When Co1 Ga3 (space group P42/mnm, No. 136) (temperature: 300, doping: 20) is calculated with a constant relaxation time in r2SCAN with spin-orbit coupling, the Seebeck coefficient with 10²⁰ electrons per cm³ at 300 K from the bands alone is -5 μV/K and the Seebeck coefficient with 10²⁰ holes per cm³ at 300 K from the bands alone is -6 μV/K.
We ran a constant relaxation time in r2SCAN with spin-orbit coupling on Te3 Th1 Tl2 (space group C2/m, No. 12) (temperature: 300, doping: 20) and found that its Seebeck coefficient with 10²⁰ electrons per cm³ at 300 K from the bands alone is -237 μV/K and its Seebeck coefficient with 10²⁰ holes per cm³ at 300 K from the bands alone is 58 μV/K.